Simulation summary

| Crystal | System | Functional | Remark | Result |
|---|---|---|---|---|
| α-cristobalite SiO$_2$(101) with 4.9 Q3 silanols (single Si-OH) per nm² | reaction O-Zr(NMe2)3* + H2O → O-Zr(NMe2)2(OH)* + HNMe2 (co-reactant's ligand exchange; following O-H* + Zr(NMe2)4 → O-Zr(NMe2)3* + HNMe2; the grafted Zr is bonded to one O and one OH of the surface), A = 1.63 nm² per surface cell | r²SCAN+rVV10 | other bonds change too; the starting surface has a lower form | d(Zr–O) at the TS (bond formed) 2.21 Å; d(H–O) at the TS (bond formed) 1.46 Å; d(H–N) at the TS (bond formed) 1.31 Å; transition-state interatomic distance of the O–H bond broken in the reaction, smaller of two values 1.04 Å; transition-state interatomic distance of the O–H bond broken in the reaction, larger of two values 1.19 Å; TS bond length of the Zr–N bond that is cleaved 2.19 Å |
| O diffusion along the (10$\bar{1}$1)[1$\bar{2}$10] symmetric tilt grain boundary in hcp Ru | - | DFT-PBEsol | the same calculation in r2SCAN missed its lab check | activation energy for diffusion along [1$\bar{2}$10] (including any defect formation energy) 0.91 eV; activation energy for diffusion along [10$\bar{1}$$\bar{2}$] (including any defect formation energy) 1.81 eV; minimum activation energy over directions, referenced to bulk diffusion -0.13 eV; ΔQ + E$_{seg}$ for the direction of lowest activation energy, with ΔQ = Q$_{gb}$ − Q$_{bulk}$ -1.01 eV |
| the gas-phase ion-pair formation e⁻ + TeF2 → TeF⁺ + F⁻ + e⁻ | - | B2GP-PLYP-D3(BJ)//ωB97X-D3(BJ) | not checked against measurements | thermochemical reaction threshold ΔE(0 K) 9.34 eV |
| gaseous Ru(O2CH)⁺ | triplet, cation of: (formato)ruthenium | PBE0-D3(BJ)//ωB97X-D3(BJ) | - | ΔE$_{elec}$ (quintet − triplet) 0.19 eV |